Simulation summary

HSE06 gives SnSi2Ge3 (Cm, no. 8) (under biaxial strain of +2% in the (001) plane, other dimensions fixed) a theoretical bandgap of 0.65 eV.
PBEsol gives LiSrP (P6_3/mmc, no. 194) (in the LiSrAs lattice) a theoretical bandgap of 1.22 eV.
WC predicts that CsAuF5 (C2/m) has a theoretical bandgap of 0.00 eV.
rev-vdW-DF2 predicts that Ge2In2STe4 (P-3m1, no. 164) has a theoretical bandgap of 0.00 eV.
HSE12+SOC gives Mo5NbRh2 (P-4m2, no. 115) (in the Ta5NbRh2 lattice) a theoretical bandgap of 0.00 eV.
DD-PBE0 predicts that calcite-type strontium carbonate has a theoretical bandgap of 8.59 eV.
r²SCAN0+SOC predicts that Ti2Os3P2 (R3m) has a theoretical bandgap of 1.21 eV.
HSE06 predicts that Sr2AlO3H (I4mm, no. 107) has a theoretical bandgap of 5.25 eV.
vdW-DF3-opt1 predicts that CsCaLaCl6 (P312, no. 149) (in the CsCaLaBr6 lattice) (remark: doubtful: it relaxed to a cell whose proportions differ from the given one's by over 8%) has a theoretical bandgap of 4.95 eV.
PBEsol predicts that KScSe2 (P-3m1, no. 164) has a theoretical bandgap of 1.29 eV.
RS-DDH gives Al5P4As (I-4, no. 82) (pressure: 1.5 GPa) a theoretical bandgap of 2.18 eV.
OFR2 predicts that In2Ga2PSb3 (Cm) (at 6 GPa) has a theoretical bandgap of 0.59 eV.
PBEsol gives ZnCd3Te4 (R3m, no. 160) a theoretical bandgap of 0.64 eV.
M06-SX gives YPb2SbO6 (C2/m) a theoretical bandgap of 3.63 eV.
BLYP gives KAgF2 (P6_3/mmc, no. 194) (+3% (11-20) biaxial strain) a theoretical bandgap of 1.68 eV.
HSE06 gives tetragonal scheelite BiVO4 (I41/a) (+2% biaxial strain in the (001) plane) a theoretical bandgap of 3.31 eV.
rev-vdW-DF2 predicts that sulfur (Cmcm, no. 63) has a theoretical bandgap of 1.00 eV. As measured, S (orthorhombic, Fddd) has a band gap of 2.6 eV.
r2SCAN gives ScAlN2 (R3m, no. 160) (+1% (0001) biaxial strain) a theoretical bandgap of 3.38 eV.
PBEsol+DMFT predicts that TiAgAl2 (P-6m2, no. 187) has a theoretical bandgap of 0.00 eV.
HSE12s gives Pt2LiB (P-3m1, no. 164) a theoretical bandgap of 0.00 eV.
HSE06 predicts that CdHgS2 (I-42d, no. 122) (under biaxial strain of +1.5% in the (100) plane, other dimensions fixed) has a theoretical bandgap of 1.13 eV.
HISS+SOC gives Y3AgAl5 (P-62m) a theoretical bandgap of 0.00 eV.
HSE06 gives Al6As5Sb (Pmm2, no. 25) (in the Ga6As5Sb lattice) a theoretical bandgap of 1.52 eV.
r²SCAN+SOC gives CaYSe2 (R-3m, no. 166) a theoretical bandgap of 0.00 eV.